Computed values

formula, case, method, remark, stable charge with the Fermi level at the VBM of amorphous ZrO2 [e], stable charge with the Fermi level at the CBM of amorphous ZrO2 [e]
oxygen vacancy (V_O) close to the interface between amorphous ZrO2 and amorphous Al2O3, "within non-crystalline Al2O3, 0.1 Å from interface no. 1", HISS, one site in one model; shallow levels aren't counted; includes a wider rearrangement of the stack; a lower structure may be missing, 2, -1
oxygen vacancy (V_O) close to the interface between amorphous ZrO2 and amorphous SiO2, "5.6 Å deep in the a-SiO2 layer measured from interface 2, bonded to 2 Si", HSE, one site in one model; shallow levels aren't counted; includes a wider rearrangement of the stack, 2, 0.00